First-principles data

| formula | case | theory | remark | net number of Co atoms deposited per unit area per cycle at 100 °C [atoms/nm²] | net number of Si atoms deposited per unit area per cycle at 100 °C [atoms/nm²] | net number of Co atoms deposited per unit area per cycle at 400 °C [atoms/nm²] | net number of Si atoms deposited per unit area per cycle at 400 °C [atoms/nm²] |
|---|---|---|---|---|---|---|---|
| AB-type thermal ALD process for CoSi2 (A = Co(acac)2, B = SiH3Cl) on CoSi2(111) with Si termination | doses: 10 Pa for 2 s then 100 Pa for 10 s, with 5 s purges, acac: acetylacetonate | a mean-field microkinetic model on r2SCAN+rVV10//rev-vdW-DF2 (worse than guessing on published processes) | this model missed its lab check; growth from the precursor alone may be false; the model has no sink for the precursor's carbon, so any that stays limits growth; the precursor may be bound too weakly, as this method favours another spin; saturation is unsure, as dense layers rebuild the surface; no growth of CoSi2, with solid SiO2 favoured; that may be false, as this functional puts deposition too far uphill | 0.00 | 0.00 | 0.00 | 0.00 |